With HSE, we obtain for Sn on Hf's site in monoclinic HfO2 (P21/c) (in its lowest form at each charge) (remark: the supercell may bias an open shell's anisotropy; not checked against measurements) an ε(+1/0) − E_VBM at ΔV/V = -1.5% (hydrostatic) of 0.172 eV, an ε(+1/0) − E_VBM at ΔV/V = +1.5% (hydrostatic) of 0.206 eV, an ε(+1/0) − E_VBM at -2% biaxial (001) strain of 0.181 eV, an ε(+1/0) − E_VBM at +2% biaxial (001) strain of 0.242 eV, a CTL (+1/0) referenced to the valence band edge at -1% strain, uniaxial loading along [100] of 0.188 eV and a CTL (+1/0) referenced to the valence band edge at +1% strain, uniaxial loading along [100] of 0.184 eV. Calculations on O on N's site next to a vacancy of Al in wurtzite AlN (P63mc) (in its lowest form at each charge) with HSE (remark: not checked against measurements) yield an ε(-1/-2) − E_VBM at ΔV/V = -1.5% (hydrostatic) of 2.421 eV, an ε(-1/-2) − E_VBM at ΔV/V = +1.5% (hydrostatic) of 2.391 eV, an ε(-1/-2) − E_VBM at -2% biaxial (001) strain of 2.697 eV, an ε(-1/-2) − E_VBM at +2% biaxial (001) strain of 2.099 eV, a CTL (-1/-2) from the valence band edge at -1% strain, [100] uniaxial loading, most favourable orientation of 2.482 eV and a CTL (-1/-2) from the valence band edge at +1% strain, [100] uniaxial loading, most favourable orientation of 2.361 eV. With HSE, we obtain for the complex formed by a boron-on-silicon substitution and a boron-on-carbon substitution (B_Si–B_C) in 3C-silicon carbide (lowest-energy configuration for each charge state) (remark: not checked against measurements) an ε(+1/0) − E_VBM at ΔV/V = -1.5% (hydrostatic) of 0.058 eV, an ε(+1/0) − E_VBM at ΔV/V = +1.5% (hydrostatic) of 0.032 eV, an ε(+1/0) − E_VBM at -2% (001) biaxial strain, lowest-energy orientation of 0.085 eV and a CTL (+1/0) from the valence band edge at +1% strain, [110] uniaxial loading, most favourable orientation of 0.033 eV.